DFT results

[HSE06] KNaTlPO4 (I-4) (remark: doubtful: the cell and its end members may not have kept one structure): ΔH_mix relative to Na2TlPO4 (I-42m) and K2TlPO4 (I-42m) = -7.053 meV/atom